DFT results

1. ordered HgSe₀.₁₂₅S₀.₃₇₅Te₀.₅ (P3m1, no. 156): LDA alloy formation enthalpy from the P3m1 parent compounds Hg₂SeTe and Hg₂STe -0.363 meV/atom
2. Y2AlSnGe2, (100) film, about 10 Å thick (on the ordered crystal's own axes): GGA-PBE density of states within about 0.2 eV of the Fermi energy 0.495 states/eV per atom
3. Ge₃Si₂C (P3m1, no. 156), neutral vacancy on the germanium sublattice (V_Ge) (next to 3 Ge and 1 Si), 24-atom cell: rSCAN (remark: doubtful) density of states within about 0.4 eV of the Fermi energy 0.207 states/eV per atom
4. GaCsSe₃ (P2₁/c, no. 14), (010) surface, 12.8 Å film: GGA-PBEsol VBM depth below vacuum 4.34 eV
5. HgYCsSe₃ (Cmcm, no. 63): r²SCAN enthalpy of formation -1.46 eV atom⁻¹
6. rubidium hexafluorobismuthate (R3̄, no. 148), neutral vacancy on the fluorine sublattice (V_F), under +2% of biaxial strain in the (0001) plane, 24-atom cell: GGA-PBE mean radial shift ⟨Δr⟩ of the defect's first neighbours (negative if inward) 0.315 Å, max. displacement of host atoms 0.629 Å
7. Pt₂TiTeSSe₄, two-dimensional structure: GGA-PBEsol WF 4.67 eV
8. Cd₃S₂Se (Imm2, no. 44): GGA-PBEsol enthalpy of formation -0.61 eV atom⁻¹
9. Cu2Ga2SeS3 (I4/mmm): SevenNet-0 (machine-learned potential) (remark: doubtful: the cell and its end members may not have kept one structure) alloy formation enthalpy from the P4/mmm parent compounds CuGaSe₂ and CuGaS₂ 20.22 meV/atom
10. Sr2HfZrO6 (I4/m), (100) surface, 5.7 Å film: GGA-PBEsol electron affinity (EA) 1.62 eV
11. silver tin diselenide (R3̄m, no. 166), (112̄0) surface, 8.1 Å film: GGA-PBE average nearest-neighbor distance ⟨d_NN⟩ 2.633 Å, geometric slab thickness excluding atomic radii 6.325 Å, shortest interatomic distance d_min 2.495 Å
12. silicon phosphide, neutral silicon-on-phosphorus antisite (Si_P) (site 3 of 3) in a sheet, 36-atom cell, P-rich: SCAN (remark: doubtful: it includes the strain energy of another functional's geometry) energy of formation 2.18 eV
13. CoRuSi₂ (P2₁, no. 4): SevenNet-0 (machine-learned potential) shear modulus (VRH average) 54.67 GPa, aggregate Young's modulus Y (VRH) 149.9 GPa, VRH Poisson's ratio 0.371, polycrystalline longitudinal sound velocity 5.979 km/s, aggregate shear-wave velocity V_S 2.710 km/s, θ_D^el 396.8 K
14. InAl₅N₆ (P2/m, no. 10), neutral vacancy on the aluminum sublattice (V_Al) (site 2 of 3), 24-atom cell, from the pure elements: PET-OMat-S (machine-learned potential) energy of formation 6.71 eV
15. ordered CoGe₀.₂₅Si₀.₇₅ (R3, no. 146): GGA-PBEsol lattice parameter a 6.253 Å, unit-cell parameter c 7.709 Å
16. WSeTe (R3m, no. 160), two-dimensional structure, 1 layer: r²SCAN+rVV10 (remark: doubtful) electron affinity (EA) 3.93 eV
17. lanthanum copper oxyselenide (P4/nmm, no. 129): GGA-PBEsol theoretical minimum direct band gap 1.452 eV; vs measured: band gap 2.8 eV (direct)
18. ordered Mg₀.₅Zn₀.₅Se (R3m, no. 160), (112̄0) surface, 12.2 Å film: GGA-PBEsol average nearest-neighbor distance ⟨d_NN⟩ 2.445 Å, geometric slab thickness excluding atomic radii 10.80 Å, shortest interatomic distance d_min 2.370 Å
19. ordered Na₀.₅Li₀.₅GeTaO₅ (C2, no. 5): r²SCAN (remark: doubtful: it includes the strain energy of another functional's geometry) enthalpy of formation -2.51 eV atom⁻¹
20. D022 niobium trialuminide, (100) surface, 7.7 Å film: GGA-PBEsol average nearest-neighbor distance ⟨d_NN⟩ 2.685 Å, geometric slab thickness excluding atomic radii 5.764 Å, shortest interatomic distance d_min 2.654 Å
21. L12 Pt3Fe (Pm-3m), (111) surface, 6.7 Å film: GGA-PBEsol (remark: not the ground state) magnetic moment 1.05 μ_B/atom
22. CsRbSnCl6 (F-43m): PET-MAD-S 1.6+D3(BJ) (machine-learned potential) V/N 29.3 Å³/atom
23. Nb2CO (P-6m2), neutral B interstitial, 36-atom cell, from the pure elements: MACE-MPA-0 (machine-learned potential) energy of formation -0.26 eV
24. GeSi₂N₄ (Pm, no. 6): GGA-PBE average distance between Ge and its 4 nearest neighbours 1.838 Å